Calculated properties

Task: estimate the r²SCAN result for FeIr4 [I4/m].
Answer: max. atomic moment 3.19 μB, saturation magnetization 0.00 T, spin polarization ratio at the Fermi energy (absolute value) 0.00 % and lowest energy among non-FM spin configurations, referenced to FM -24 meV per magnetic atom